Ge dangling bond (backed by two O and one Ge) with added NH2 near the interface of GeO2 on Ge(001) (model 2), 1.2 Å into the amorphous GeO2 from interface 1 | r²SCAN (remark: one site in one model; the site was built around H, so may be tight; a lower structure may be missing; its depth differs with its charge; not checked against measurements) | free-radical NH₂ binding energy (positive for binding), total charge 0 unchanged: 3.59 eV | ΔE_b (positive if bound) relative to a free NH₂ radical for E_F = E_VBM(Ge): 3.29 eV | ΔE_b (positive if bound) vs. free •NH₂, E_F = (E_VBM + E_CBM)/2 of Ge: 3.42 eV | E_bind (gas-phase NH₂ radical reference, >0 = bound), E_F = E_CBM of Ge: 3.47 eV
a Si dangling bond (backed by three C) with added NH2 near the interface of nitrided SiO2 on the polar faces of 4H-SiC, 0.7 Å into the 4H-SiC from interface 1, the Si face, (0001), of 4H-SiC against nitrided SiO2 | r²SCAN (remark: one site in one model; the site was built around H, so may be tight; a lower structure may be missing; its depth differs with its charge; not checked against measurements) | free-radical NH₂ binding energy (positive for binding), total charge 0 unchanged: 4.52 eV | binding energy (positive if bound) relative to a free NH2 radical (Fermi level at the VBM of 4H-SiC): 3.46 eV | binding energy (positive if bound) relative to a free NH2 radical (Fermi level at mid-gap of 4H-SiC): 4.52 eV | binding energy (positive if bound) relative to a free NH2 radical (Fermi level at the CBM of 4H-SiC): 4.36 eV